the reaction Ru(CH3)Cl(CO)3* → RuCl(CO)3* + CH3* on Ru(0001) / r2SCAN+rVV10//rev-vdW-DF2 (remark: this method puts whole depositions too far uphill) / energy change of the surface reaction, each species adsorbed on its own: -0.96 eV
Mo(110) with 0.9 Cl per nm² on its terrace, etch step *MoO2 + *Cl → MoO2Cl(g) (the Mo is an adatom, and takes Cl from the terrace), 1.12 nm² cell / RPBE//r2SCAN+rVV10 (remark: not checked against measurements) / ΔE_rxn (to adsorbed products): 0.73 eV / ΔE_rxn with the product adsorbed in its lowest-energy form found: 0.41 eV
splitting of CHCCCH2CHC* into co-products CCHCH2CC* and CH* on the (111) face of iridium / r2SCAN+rVV10//rev-vdW-DF2 (remark: not checked against measurements) / energy change of the surface reaction, each species adsorbed on its own: -0.25 eV
Cu2O(100) with 5.6 bridging OH per nm² (a model of copper's native oxide), reaction O-H* + Hf(NMe2)4 → O-Hf(NMe2)3* + HNMe2 (Hf(NMe2)4 = tetrakis(dimethylamido)hafnium) at a full inhibitor layer of bis(dimethylamino)dimethylsilane (bound by SiMe2(NMe2)2 + H* → SiC4H12N* + C2H7N; 1.4 per nm²), 1.43 nm² cell / r2SCAN+rVV10 (remark: not checked against measurements) / ΔE_r for forming the adsorbed products from the non-interacting reactants: -1.75 eV / net reaction energy with reactants and products at infinite separation: -1.11 eV
elementary step cyclo[CH(SiH)CHCHCHCH]_ads → Cp_ads + SiH_ads at the silicon-terminated TaSi2(10-12) surface / optB88-vdW//rev-vdW-DF2 (remark: not checked against measurements) / energy change of the surface reaction, each species adsorbed on its own: 0.09 eV
the reaction Ta((CH3)3CN)(N(CH3)2)3* → Ta((CH3)3CN)(CH3NCH2)(N(CH3)2)2* + H* on N-terminated ε-TaN(10-11) / r2SCAN+rVV10//rev-vdW-DF2 (remark: this method puts whole depositions too far uphill) / energy change of the surface reaction, each species adsorbed on its own: -1.01 eV
clean (110) surface of tungsten, reaction Hf(MeCp)2Me(OMe) → C14H19HfO* + H* (by C-H scission; Hf(MeCp)2Me(OMe) = methoxo(methyl)bis(methylcyclopentadienyl)hafnium) at a full inhibitor layer of ethanol (bound by EtOH → C2H5O* + ½ H2; 6.7 per nm²), less one molecule per cell,, 1.48 nm² cell / rev-vdW-DF2//r2SCAN+rVV10 (remark: not checked against measurements; a product has no bond to the surface, and might desorb; the reference layer relaxed to a lower form) / ΔE_r for forming the adsorbed products from the non-interacting reactants: 0.60 eV
OCHNCHO(ads) → CHNCHO(ads) + O(ads) on the Cu(111) surface / rev-vdW-DF2 (remark: not checked against measurements) / energy change of the surface reaction, each species adsorbed on its own: 1.89 eV